First-principles data

PW6B95-D3(BJ) on a saddle from the learned potential OrbMol-v2 run on gas-phase oxidative addition of H2O to Ni(CO)3 to form NiH(OH)(CO)3 (remark: not checked against measurements; DFT didn't confirm this saddle) finished: electronic energy change from the separated reactants to the transition structure on the singlet potential energy surface = 192.3 kJ/mol
HISS run on oxygen-vacancy–chlorine complex near the interface of an amorphous HfO2 film on amorphous In3GaZn2O8, 0.1 Å from interface 1 on the amorphous HfO2 side (remark: one site in one model; a lower structure may be missing; not checked against measurements) finished: dissociation energy for release of a free Cl atom, E_F = E_VBM of a-In3GaZn2O8 = -0.83 eV, detachment energy of chlorine as a free atom when the Fermi level lies at midgap of amorphous In3GaZn2O8 = 0.77 eV, energy released on binding a free Cl atom, with the Fermi level at the conduction-band minimum of amorphous In3GaZn2O8 = 2.36 eV